Task: estimate the r2SCAN meta-GGA result for interstitial Zn in wurtzite GaN [P63mc] (in the lowest form on its migration path) (remark: a rival form or path lies close; not checked against measurements).
Answer: V<sub>rel</sub> (q = +2, E<sub>F</sub> = VBM) 13.1 Å^3 and relaxation volume of the defect with charge +2, electron chemical potential at the CBM 24.6 Å^3

Q: What does DD-r2SCAN give for a hydrogen–fluorine defect pair (H<sub>i</sub>–F<sub>O</sub>) in low quartz (SiO<sub>2</sub>) (ground-state configuration in each charge state) (remark: the pair may not be bound; not checked against measurements)?
A: The V<sub>rel</sub> (q = -2, E<sub>F</sub> = VBM) is 17.4 Å^3, the relaxation volume of the defect with charge -2, electron chemical potential at the CBM is -24.0 Å^3, the change in formation energy per unit tensile biaxial strain in the (001) plane for charge state -2 with the Fermi level at the valence band maximum is -72 meV/%, the lowest slope of formation energy vs. tensile strain among defect orientations, uniaxial stress along [100], charge -2, Fermi level at the valence band maximum is -31 meV/% and the maximum strain derivative of the defect formation energy over orientations, uniaxial tension along [100], charge state -2, Fermi level at the VBM is -29 meV/%.

Q: What does DD-r2SCAN give for Ca on Ga's site in beta-Ga2O3 [C2/m] (in its lowest form at each charge) (remark: not checked against measurements)?
A: The V<sub>rel</sub> (q = 0) is 13.3 Å^3.

Task: estimate the HSE06 hybrid DFT result for a carbon atom occupying an aluminum lattice site in alpha-Al<sub>2</sub>O<sub>3</sub> [R-3c, rhombohedral] (ground-state configuration in each charge state) (remark: not checked against measurements).
Answer: V<sub>rel</sub> (q = -1, E<sub>F</sub> = VBM) 1.7 Å^3, relaxation volume of the defect with charge -1, electron chemical potential at the CBM -6.5 Å^3, change in formation energy per unit tensile biaxial strain in the (001) plane for charge state -1 with the Fermi level at the valence band maximum -62 meV/% and dE_f/dε (uniaxial stress ∥ [100], tensile ε > 0, q = -1, E<sub>F</sub> = E<sub>VBM</sub>) -22 meV/%

Task: estimate the DD-r2SCAN result for B on Si's site in HfSiO4 [I41/amd] (in its lowest form at each charge) (remark: not checked against measurements).
Answer: V<sub>rel</sub> (q = 0) -5.3 Å^3

Task: estimate the DD-r2SCAN result for O on C's site next to O on C's site in 3C-SiC [F-43m] (in its lowest form at each charge) (remark: the pair may not be bound; not checked against measurements).
Answer: V<sub>rel</sub> (q = +4, E<sub>F</sub> = VBM) -0.9 Å^3, relaxation volume of the defect with charge +4, electron chemical potential at the CBM -2.1 Å^3, lowest (most negative or least positive) strain derivative of the formation energy among defect orientations, (001) biaxial tension, charge state +4, Fermi level at the valence band maximum 1 meV/%, biaxial strain coefficient of the defect formation energy ((001) plane, tensile positive), highest value over all orientations, charge state +4, Fermi energy at the valence-band edge 27 meV/%, lowest slope of formation energy vs. tensile strain among defect orientations, uniaxial stress along [110], charge +4, Fermi level at the valence band maximum -26 meV/% and maximum strain derivative of the defect formation energy over orientations, uniaxial tension along [110], charge state +4, Fermi level at the VBM 27 meV/%

Q: What does HSE06 hybrid DFT give for a vacancy–nitrogen defect pair (V<sub>O</sub>–N<sub>O</sub>) in C-type Y<sub>2</sub>O<sub>3</sub> (ground-state configuration in each charge state) (remark: not checked against measurements)?
A: The V<sub>rel</sub> (q = +1, E<sub>F</sub> = VBM) is 4.3 Å^3, the relaxation volume of the defect with charge +1, electron chemical potential at the CBM is 9.0 Å^3, the lowest (most negative or least positive) strain derivative of the formation energy among defect orientations, (001) biaxial tension, charge state +1, Fermi level at the valence band maximum is -60 meV/%, the biaxial strain coefficient of the defect formation energy ((001) plane, tensile positive), highest value over all orientations, charge state +1, Fermi energy at the valence-band edge is -6 meV/%, the lowest slope of formation energy vs. tensile strain among defect orientations, uniaxial stress along [110], charge +1, Fermi level at the valence band maximum is -44 meV/% and the maximum strain derivative of the defect formation energy over orientations, uniaxial tension along [110], charge state +1, Fermi level at the VBM is 29 meV/%.

Q: What does r2SCAN meta-GGA give for a hydrogen–vacancy defect pair (H<sub>i</sub>–V<sub>Ga</sub>) in InGaZnO<sub>4</sub> [P2/m, monoclinic] (no cation disorder, lowest-energy defect geometry at each charge) (remark: not checked against measurements)?
A: The V<sub>rel</sub> (q = -2, E<sub>F</sub> = VBM) is 0.0 Å^3, the relaxation volume of the defect with charge -2, electron chemical potential at the CBM is -6.4 Å^3, the change in formation energy per unit tensile biaxial strain in the (001) plane for charge state -2 with the Fermi level at the valence band maximum is -157 meV/% and the dE_f/dε (uniaxial stress ∥ [100], tensile ε > 0, q = -2, E<sub>F</sub> = E<sub>VBM</sub>) is -23 meV/%.

Task: estimate the DD-r2SCAN result for a chromium substitutional in α-Ge (ground-state configuration in each charge state).
Answer: V<sub>rel</sub> (q = 0) 2.7 Å^3, dE_f/dε for biaxial strain in the (001) plane, tension positive, q = 0 -16 meV/% and strain coefficient of the formation energy for uniaxial stress along [110], tension positive, charge state q = 0 -8 meV/%

Task: estimate the HSE06 hybrid DFT result for a magnesium atom occupying a gallium lattice site in zinc-blende GaAs (ground-state configuration in each charge state).
Answer: V<sub>rel</sub> (q = -1, E<sub>F</sub> = VBM) 7.0 Å^3, relaxation volume of the defect with charge -1, electron chemical potential at the CBM -11.8 Å^3, change in formation energy per unit tensile biaxial strain in the (001) plane for charge state -1 with the Fermi level at the valence band maximum -36 meV/% and dE_f/dε (uniaxial stress ∥ [110], tensile ε > 0, q = -1, E<sub>F</sub> = E<sub>VBM</sub>) -18 meV/%

Task: estimate the DD-r2SCAN result for a titanium–fluorine defect pair (Ti<sub>Hf</sub>–F<sub>O</sub>) in m-HfO<sub>2</sub> (ground-state configuration in each charge state) (remark: not checked against measurements).
Answer: V<sub>rel</sub> (q = -1, E<sub>F</sub> = VBM) 4.2 Å^3 and relaxation volume of the defect with charge -1, electron chemical potential at the CBM 3.0 Å^3

Task: estimate the r2SCAN meta-GGA result for interstitial N in monoclinic ZrO2 [P21/c] (in the lowest form on its migration path) (remark: not checked against measurements).
Answer: V<sub>rel</sub> (q = +3, E<sub>F</sub> = VBM) 6.4 Å^3 and relaxation volume of the defect with charge +3, electron chemical potential at the CBM 6.7 Å^3

Task: estimate the DD-r2SCAN result for a silicon–silicon defect pair (Si<sub>Al</sub>–Si<sub>Al</sub>) in wurtzite AlN (ground-state configuration in each charge state) (remark: the pair may not be bound; not checked against measurements).
Answer: V<sub>rel</sub> (q = +2, E<sub>F</sub> = VBM) -6.2 Å^3, relaxation volume of the defect with charge +2, electron chemical potential at the CBM 7.9 Å^3, change in formation energy per unit tensile biaxial strain in the (001) plane for charge state +2 with the Fermi level at the valence band maximum 340 meV/%, lowest slope of formation energy vs. tensile strain among defect orientations, uniaxial stress along [100], charge +2, Fermi level at the valence band maximum 121 meV/% and maximum strain derivative of the defect formation energy over orientations, uniaxial tension along [100], charge state +2, Fermi level at the VBM 122 meV/%

Q: What does HSE06 hybrid DFT give for the nitrogen interstitial in wurtzite ZnO (in the lowest-energy configuration along its migration path) (remark: a rival form or path lies close; not checked against measurements)?
A: The V<sub>rel</sub> (q = +1, E<sub>F</sub> = VBM) is 15.1 Å^3 and the relaxation volume of the defect with charge +1, electron chemical potential at the CBM is 17.7 Å^3.

Task: estimate the r2SCAN meta-GGA result for Sb on Si's site in MoSi2 [I4/mmm].
Answer: relaxation volume V<sub>rel</sub> calculated with a supercell of 225 lattice sites 9.8 Å^3, shortest defect–Mo distance 2.65 Å and Bader charge on the Sb point-defect atom -0.04 e

Task: estimate the DD-r2SCAN result for an oxygen–aluminum divacancy (V<sub>O</sub>–V<sub>Al</sub>) in rhombohedral perovskite LaAlO<sub>3</sub> (ground-state configuration in each charge state) (remark: rough, as the host's stress is far from linear; not checked against measurements).
Answer: V<sub>rel</sub> (q = -3, E<sub>F</sub> = VBM) 6.7 Å^3, relaxation volume of the defect with charge -3, electron chemical potential at the CBM 10.7 Å^3, change in formation energy per unit tensile biaxial strain in the (001) plane for charge state -3 with the Fermi level at the valence band maximum -109 meV/%, lowest slope of formation energy vs. tensile strain among defect orientations, uniaxial stress along [100], charge -3, Fermi level at the valence band maximum -99 meV/% and maximum strain derivative of the defect formation energy over orientations, uniaxial tension along [100], charge state -3, Fermi level at the VBM 13 meV/%